Calculated properties

r²SCAN run on Gd2Ge2O7 (Fd-3m) finished: band gap pressure coefficient = 56.0 meV/GPa, calculated ∂E_g/∂(ln V) = -11.8 eV, calculated hydrostatic deformation potential of the lowest direct gap (dE/d ln V) = -12.7 eV, log-log slope of magnetic moment versus volume = 0.03, bulk modulus (K) = 211 GPa
r²SCAN+U run on Ba2FeF6 (Cmce) finished: band gap pressure coefficient = -16.8 meV/GPa, calculated ∂E_g/∂(ln V) = 0.99 eV, calculated hydrostatic deformation potential of the lowest direct gap (dE/d ln V) = 0.85 eV, log-log slope of magnetic moment versus volume = 0.02, bulk modulus (K) = 58.9 GPa
r²SCAN+rVV10 run on C14H12N2O4Pb (P-1) finished: band gap pressure coefficient = -65.1 meV/GPa, calculated ∂E_g/∂(ln V) = 0.99 eV, calculated hydrostatic deformation potential of the lowest direct gap (dE/d ln V) = 1.06 eV, bulk modulus (K) = 15.2 GPa
r²SCAN run on CsK2CoO2 (I4/mmm) finished: band gap pressure coefficient = 36.7 meV/GPa, calculated ∂E_g/∂(ln V) = -1.21 eV, calculated hydrostatic deformation potential of the lowest direct gap (dE/d ln V) = -1.21 eV, log-log slope of magnetic moment versus volume = 0.14, bulk modulus (K) = 33.0 GPa
r²SCAN+rVV10 run on Sr3Te2S (I4/mmm) finished: band gap pressure coefficient = -74.7 meV/GPa, calculated ∂E_g/∂(ln V) = 2.99 eV, calculated hydrostatic deformation potential of the lowest direct gap (dE/d ln V) = 2.86 eV, bulk modulus (K) = 40.0 GPa
r²SCAN+rVV10 run on C18H30CdN4O6S2 (P-1) finished: band gap pressure coefficient = -65.4 meV/GPa, calculated ∂E_g/∂(ln V) = 0.96 eV, calculated hydrostatic deformation potential of the lowest direct gap (dE/d ln V) = 1.09 eV, bulk modulus (K) = 14.7 GPa
r²SCAN run on CuPb3Ge5O14 (C2/c) finished: band gap pressure coefficient = 7.4 meV/GPa, calculated ∂E_g/∂(ln V) = -0.58 eV, calculated hydrostatic deformation potential of the lowest direct gap (dE/d ln V) = -0.65 eV, bulk modulus (K) = 78.1 GPa
r²SCAN+rVV10 run on Rb2TeBr2Cl4 (I4/m) finished: band gap pressure coefficient = -144 meV/GPa, calculated ∂E_g/∂(ln V) = 2.31 eV, calculated hydrostatic deformation potential of the lowest direct gap (dE/d ln V) = 1.19 eV, bulk modulus (K) = 16.1 GPa
r²SCAN run on MgCuP4O12 (C2/c) finished: band gap pressure coefficient = 7.5 meV/GPa, calculated ∂E_g/∂(ln V) = -0.50 eV, calculated hydrostatic deformation potential of the lowest direct gap (dE/d ln V) = -0.53 eV, log-log slope of magnetic moment versus volume = 0.07, bulk modulus (K) = 66.6 GPa
r²SCAN+rVV10 run on AlLaTe3 (C2/m) finished: band gap pressure coefficient = -49.9 meV/GPa, calculated ∂E_g/∂(ln V) = 2.07 eV, calculated hydrostatic deformation potential of the lowest direct gap (dE/d ln V) = 2.11 eV, bulk modulus (K) = 41.5 GPa
r²SCAN run on GaInCa2O5 (Cmc21) finished: band gap pressure coefficient = 28.9 meV/GPa, calculated ∂E_g/∂(ln V) = -3.53 eV, calculated hydrostatic deformation potential of the lowest direct gap (dE/d ln V) = -4.35 eV, bulk modulus (K) = 122 GPa
r²SCAN+rVV10 run on C16H10CdCl2N10S2 (P-1) finished: band gap pressure coefficient = -158 meV/GPa, calculated ∂E_g/∂(ln V) = 1.75 eV, calculated hydrostatic deformation potential of the lowest direct gap (dE/d ln V) = 0.87 eV, bulk modulus (K) = 11.0 GPa
r²SCAN+U run on TaCoBaO5 (C2/c) finished: band gap pressure coefficient = -1.0 meV/GPa, calculated ∂E_g/∂(ln V) = 0.10 eV, log-log slope of magnetic moment versus volume = 0.01, bulk modulus (K) = 101 GPa
r²SCAN run on BaSi2-type barium digermanide finished: band gap pressure coefficient = -70.6 meV/GPa, calculated ∂E_g/∂(ln V) = 2.23 eV, calculated hydrostatic deformation potential of the lowest direct gap (dE/d ln V) = 1.71 eV, bulk modulus (K) = 31.5 GPa
r²SCAN+U run on VGaO3 (Cmcm) finished: band gap pressure coefficient = 3.1 meV/GPa, calculated ∂E_g/∂(ln V) = -0.64 eV, calculated hydrostatic deformation potential of the lowest direct gap (dE/d ln V) = -1.49 eV, log-log slope of magnetic moment versus volume = 0.31, bulk modulus (K) = 205 GPa
r²SCAN+U run on NbFeSr4O8 (Cmmm) finished: band gap pressure coefficient = -8.3 meV/GPa, calculated ∂E_g/∂(ln V) = 1.08 eV, calculated hydrostatic deformation potential of the lowest direct gap (dE/d ln V) = 1.11 eV, log-log slope of magnetic moment versus volume = 0.04, bulk modulus (K) = 131 GPa
r²SCAN+rVV10 run on AgK2SbS4 (Pnn2) finished: band gap pressure coefficient = 9.2 meV/GPa, calculated ∂E_g/∂(ln V) = -0.24 eV, calculated hydrostatic deformation potential of the lowest direct gap (dE/d ln V) = -0.16 eV, bulk modulus (K) = 25.6 GPa
r²SCAN run on Pb3GeO5 (P21) finished: band gap pressure coefficient = 13.1 meV/GPa, calculated ∂E_g/∂(ln V) = -0.40 eV, calculated hydrostatic deformation potential of the lowest direct gap (dE/d ln V) = 0.96 eV, bulk modulus (K) = 30.3 GPa
r²SCAN+U+rVV10 run on VNaCl4 (C2/c) finished: band gap pressure coefficient = -96.5 meV/GPa, calculated ∂E_g/∂(ln V) = 0.92 eV, calculated hydrostatic deformation potential of the lowest direct gap (dE/d ln V) = 0.94 eV, log-log slope of magnetic moment versus volume = 0.01, bulk modulus (K) = 9.6 GPa
r²SCAN run on Ag2SrBaS2F2 (P4mm) finished: band gap pressure coefficient = 41.1 meV/GPa, calculated ∂E_g/∂(ln V) = -2.49 eV, calculated hydrostatic deformation potential of the lowest direct gap (dE/d ln V) = -2.49 eV, bulk modulus (K) = 60.6 GPa
r²SCAN+rVV10 run on C13H22SSi2 (P-1) finished: band gap pressure coefficient = -119 meV/GPa, calculated ∂E_g/∂(ln V) = 0.88 eV, calculated hydrostatic deformation potential of the lowest direct gap (dE/d ln V) = 0.74 eV, bulk modulus (K) = 7.4 GPa
r²SCAN+rVV10 run on In2ZnSe3S (P1) finished: band gap pressure coefficient = 22.5 meV/GPa, calculated ∂E_g/∂(ln V) = -0.88 eV, calculated hydrostatic deformation potential of the lowest direct gap (dE/d ln V) = -0.88 eV, bulk modulus (K) = 39.1 GPa
r²SCAN run on Bi3AgO6 (P2/m) finished: band gap pressure coefficient = 25.6 meV/GPa, calculated ∂E_g/∂(ln V) = -1.98 eV, calculated hydrostatic deformation potential of the lowest direct gap (dE/d ln V) = -2.15 eV, bulk modulus (K) = 77.3 GPa
r²SCAN+rVV10 run on C4H6Cl2CuN2O2 (Pc) finished: band gap pressure coefficient = -16.4 meV/GPa, calculated ∂E_g/∂(ln V) = 0.30 eV, calculated hydrostatic deformation potential of the lowest direct gap (dE/d ln V) = 1.90 eV, log-log slope of magnetic moment versus volume = 0.06, bulk modulus (K) = 18.2 GPa